Calculated properties

## NbMnC (#30)
DFT-PBEsol results
electronic density of states near the Fermi level (within about 0.4 eV): 0.703 states/eV per atom
spin polarization near EF: 17.89 %
maximum local spin moment: 1.481 μB

## In2GaAs2Sb (#44)
DFT-r2SCAN results
formation energy from the elements: -0.34 eV per atom